1. Co5Pd3 (R3m, no. 160), under 2.5 GPa: r²SCAN+rVV10 net magnetic moment 1.34 μB/atom